At the PBEsol level, rock-salt MgO with 2 Y for Mg and 1 Mg vacancy in 16 formula units (lowest arrangement found, stress-free, space group C2) (remark: not checked against measurements) shows a softest optical mode frequency at Γ (31 atoms per cell, LO-TO splitting not included) of 141 cm^-1 and a highest zone-centre optical phonon frequency in the 31-atom cell without LO-TO splitting of 644 cm^-1.
At the transition-state theory with Eckart tunneling on ωB97M-V//ωB97X-D3(BJ) level, the protolytic elimination of HI from TaClI4 + HCl to form TaCl2I3 in the gas phase (remark: this method missed its lab check on rates) shows a log₁₀[k∞(100 °C)/(cm³ molec⁻¹ s⁻¹)] of -16.3, a log₁₀[k∞(200 °C)/(cm³ molec⁻¹ s⁻¹)] of -15.7, a log₁₀[k∞(300 °C)/(cm³ molec⁻¹ s⁻¹)] of -15.2 and a log₁₀[k∞(400 °C)/(cm³ molec⁻¹ s⁻¹)] of -14.8.
At the rev-vdW-DF2//r2SCAN+rVV10 level, the etch step Cl2(g) → Cl (on 1 In and 1 O) + Cl (on 2 In), with the surface's In-O parted (Cl2 breaking its Cl-Cl bond) on bare bixbyite In2O3(111) (1.78 nm² cell) (remark: not checked against measurements; a barrierless path may exist; a lower path may exist) shows a forward barrier from the adsorbed state of 0.11 eV, a TS energy relative to isolated reactants of -0.47 eV, a reverse activation barrier of 0.68 eV and a largest energy rise from any state to a later one on the reaction profile (overall barrier) of 0.11 eV.
According to HSE06 on r2SCAN geometries, Fe dissolved interstitially in amorphous silicon nitride SiN:H with 20% H (averaged over the lowest-energy site in each cell) (remark: not checked against measurements; the glass is a bond-switching model; the guest binds to a flaw of the glass in some cells) has a (2+/0) thermodynamic transition level above the valence band edge of 2.09 eV.
According to LAK on r2SCAN geometries, an O atom (bonded to 2 Ga; to 3 Ga without the defect; 3.84 Å from the defect) at interstitial H (charge -1; as a hydroxyl; nearest metals Ga at 2.4 Å, Ga at 2.4 Å, Ga at 2.9 Å, Ga at 3.3 Å and Ga at 3.4 Å) in amorphous-phase Ga2O3 (remark: such values missed their lab check; a learned potential made the glass; metals trap two of the electrons; includes a lasting rearrangement of the glass) has a ¹⁷O C_Q of 4.72 MHz.
According to DD-r2SCAN, As on Si's site next to P on C's site in 4H-SiC in P63mc (on the hexagonal site of C and the quasi-cubic site of Si, net spin 0 μB at charge +2 and 1 μB at charge +1, in a metastable form at charge +2) (remark: the same atoms are lower as another defect; one charge is never the lowest (negative U); the pair isn't bound at some charges; from an extrapolated curve; such values missed their lab check) has an E_rel (q = +1, from the q = +2 geometry) of 0.51 eV and a Huang-Rhys parameter for charge state +1, from the relaxed geometry of charge state +2 of 14.
According to HISS, the C-H pair (C_Si–H_i) in alpha-quartz SiO2 in P3_221 (total magnetization (μB): 0 for q = +1, 1 for q = 0, metastable minimum for q = +1) (remark: it has rearranged away from the named sites; one charge is never the lowest (negative U); such values missed their lab check) has a vertical emission energy for radiative electron capture at charge state +1 of 1.24 eV, a vertical optical ionization energy, electron to the conduction band, initial charge state 0 of 6.26 eV, a classical (Franck-Condon) emission energy for radiative hole capture at charge 0 of 2.71 eV and a vertical excitation energy from the VBM to the defect level, initial charge state +1 of 7.73 eV.
According to r2SCAN-D4//ωB97X-D3(BJ), the gas-phase dissociation PH(NEt2)2 → PH(NEt2) + NEt2 (remark: not checked against measurements) has a bond cleavage energy at 0 K of 2.44 eV.
At the r2SCAN+rVV10//rev-vdW-DF2 level, the reaction Ti(C2H5)CpCl2* → TiCpCl2* + C2H5* on Al-terminated Al3Ti(110) (remark: the same calculation in rev-vdW-DF2 missed its lab check; a bond is so stretched that an adsorbate may be little more than its pieces; may include the slab's own magnetism; no saddle was found on the path) shows a forward barrier on the proposed reaction coordinate, measured from the adsorbed reactant of 0.39 eV.
According to r2SCAN-D4/SMD//B3LYP-D4, aqueous-phase oxidation of the Ge-Ge bond of Ge(GeH3)2(OH)-GeH3 (Ge cluster model) by H2O2 + F⁻ (+3 explicit H2O, [preassociated etchant] = 1 M, stepwise oxidation) (remark: this method missed its lab check; ωB97M-V's barriers for Ge and SiGe are far above those from measured etch rates) has a Gibbs free energy barrier at 25 °C (largest rise from the reactants or any preceding minimum) of 85.9 kJ mol⁻¹ and a log10 of the pseudo-first-order Eyring rate constant per bond in s⁻¹ at 25 °C and 1 mol/L preassociated etchant of -2.2.
According to HSE06, substitutional Cr on the Hf site (Cr_Hf) in ZrHfO4 in Pc (polar orthorhombic phase, Hf and Zr in alternate (001) planes, charge -2, spin 2, about C1 symmetry, nucleus: Cr with 5 O at 2.05 to 2.28 Å, part of the defect and with the most spin) (remark: transition-metal guests' couplings missed their lab check; the orbital term is left out, and may be large) has a smallest-magnitude principal value of the ⁵³Cr hyperfine tensor of 13.7 MHz, a ⁵³Cr principal hyperfine coupling constant (intermediate in magnitude) of 31.8 MHz, a largest-magnitude principal value of the ⁵³Cr hyperfine tensor of 32.5 MHz and a core-polarisation term in a_iso(⁵³Cr) of 52.8 MHz.
According to r2SCAN+rVV10, the etch reaction MnCl2(s) + HBr(g) → MnClBr(g) + HCl(g) of MnCl2 in its bulk form in R-3m has an overall reaction energy per atom removed of 2.19 eV.
According to ωB97M-V/SMD//B3LYP-D4, the second intermediate in the aqueous cleavage of the Ti-O bond of the TiO2 model cluster Ti(OH)2F-OTi(OH)3 by H2O2 with no O-O bond scission (3 further explicit waters, etchant at 1 mol/L, a path on which the metal first binds the new group; at this point: with the bond whole and a new group other than water on the metal) has a Wiberg index of the scissile Ti–O bond to the leaving group of 0.66.
According to r2SCAN-D4//ωB97X-D3(BJ), gas-phase ligand exchange between MoO2I2 and TiCl4 to form MoO2ClI and TiCl3I (remark: not checked against measurements) has a 298 K enthalpy of the transition structure for elementary step 1 of 2 on the singlet PES relative to infinitely separated reactants of 23.9 kJ mol⁻¹.
At the r2SCAN level, an O atom (bonded to 2 In and 1 Ga; 2.63 Å from the defect) at an O vacancy holding two H (charge +2; as one H on metal and a hydroxyl; the missing O was bonded to 3 In and 1 Ga; nearest metals In at 2.1 Å, In at 2.2 Å, Ga at 2.4 Å, In at 2.4 Å and Ga at 3.7 Å) in amorphous In-Ga-Zn oxide (In:Ga:Zn = 3:2:1) (remark: such values missed their lab check; a learned potential made the glass) shows a ¹⁷O C_Q of 5.08 MHz and an electric-field-gradient (EFG) asymmetry η of 0.64.
At the r2SCAN level, an O atom (bonded to 2 In and 2 Zn; 3.18 Å from the defect) at interstitial H (charge -1; as H on metal; nearest metals Zn at 1.6 Å, Zn at 1.7 Å, In at 3.3 Å, Zn at 3.5 Å and In at 3.6 Å) in amorphous ternary oxide containing indium and zinc in a mole ratio of 1 to 1 (remark: not checked against measurements; a learned potential made the glass; usually not the lowest form at this charge; without the cell's charged background, about 0.2 eV higher per unit of positive charge; with the core hole its sign may differ) shows an initial-state O 1s core-level binding energy shift relative to the O average in the defect-free film of -0.11 eV and an O 1s binding energy shift in the initial-state approximation, relative to the same atom without the defect of -0.17 eV.
According to RPBE//rev-vdW-DF2, NH2 on the (211) surface of rhodium precovered with 5.6 chlorine atoms per nm² (surface cell area 1.07 nm²) (remark: the same calculation in rev-vdW-DF2 missed its lab check on clean surfaces) has a formation energy referenced to gas-phase NH3 and H2 of 0.26 eV and a ΔE_ads relative to the clean surface (positive = weaker adsorption) of 0.78 eV.
At the PBEsol on HSE06 geometries level, the Ga-Y pair (Ga_Al–Y_Al) in wurtzite AlN in P6_3mc (charge +1, spin 1/2, about C1 symmetry, nucleus: N with 2 Al at 1.91 to 1.95 Å, 1 Ga at 1.97 Å and 1 Y at 2.20 Å, with the most spin) shows an isotropic part of the nitrogen-14 hyperfine tensor of 15.4 MHz, a nitrogen-14 anisotropic hyperfine parameter (A∥ − a)/2 of 20.6 MHz, a quadrupolar coupling constant CQ for nitrogen-14 of 2.06 MHz and a spin-up minus spin-down electron count in the atom's Voronoi cell of 0.435 electrons.
According to G0W0@ωB97X-D3(BJ)//ωB97X-D3(BJ), gaseous AsHPh (name: hydrido(phenyl)arsenic) (remark: not checked against measurements) has an IE of occupied level 19, numbered from the top with degenerate levels merged of 26.5 eV.
According to r2SCAN+rVV10, a shorted capacitor of wurtzite Al0.67Sc0.33N (0001) on Ti-ended TiN(111) and under W(110) (8 cation planes thick, ordered alloy with zigzag chains of the rarer cation, rock-salt TiN and bcc W strained to fit the film, abrupt single-domain model, polarized away from the top interface, planes counted from the interface that the polarization points away from) (remark: not checked against measurements; the bottom electrode is strained by up to 5.6%) has a layer-resolved out-of-plane cation–anion polar shift (cation layer 1) of 0.55 Å, a layer-resolved out-of-plane cation–anion polar shift (cation layer 2) of 0.53 Å, a layer-resolved out-of-plane cation–anion polar shift (cation layer 3) of 0.53 Å, a layer-resolved out-of-plane cation–anion polar shift (cation layer 4) of 0.53 Å, a layer-resolved out-of-plane cation–anion polar shift (cation layer 5) of 0.53 Å and a layer-resolved out-of-plane cation–anion polar shift (cation layer 6) of 0.53 Å.
At the RPBE//r2SCAN+rVV10 level, the reaction OH(surface) + 1/2 Br2(g) → Br(surface) + 1/2 O2(g) + 1/2 H2(g) on partially Br-exchanged GaN(10-10) (1.0 OH per nm² replaced by Br), originally with one OH on each top Ga and one H on each top N (0.99 nm² surface cell) (remark: not checked against measurements) shows a cumulative average reaction energy up to this coverage, starting from zero of 1.35 eV.
According to B2GP-PLYP-D3(BJ)//ωB97X-D3(BJ), the gas-phase dissociative ionization e⁻ + V(NMe2) → V + NMe2⁺ (rearranged) + 2 e⁻ (remark: not checked against measurements; a ground state's spin is unsure) has a reaction threshold energy from thermochemistry at 0 K of 8.54 eV.
According to HSE06 on r2SCAN geometries, a Ga atom (neighbours O at 1.82, 1.83 and 1.85 Å; H at 1.59 Å; nearest metal Zn at 2.86 Å; 1.59 Å from the defect) at an O vacancy with one H 2.5 Å away (charge -1; as H on metal; the missing O was bonded to 1 In and 2 Zn; the metals nearest to the vacant site are Zn at 1.2 Å, In at 1.9 Å, Zn at 2.8 Å, Ga at 3.1 Å and Ga at 3.4 Å) in a-InGaZnO4 (low density, 5.24 g/cc) (remark: such values missed their lab check; a learned potential made the glass; metals trap two of the electrons, and in HSE06 such forms are almost never as stable as charge +1) has a ⁷¹Ga NMR quadrupolar coupling parameter C_Q of 5.0 MHz and an electric-field-gradient (EFG) asymmetry η of 0.18.
According to r2SCAN on HSE06 geometries, S on C's site next to interstitial C in C in Fd-3m (charge +1, spin 1/2, about C1 symmetry, nucleus: C with 4 C at 1.47 to 1.60 Å, 2.16 Å from the atom with the most spin) has a spin-up minus spin-down electron count in the atom's Voronoi cell of 0.044 electrons.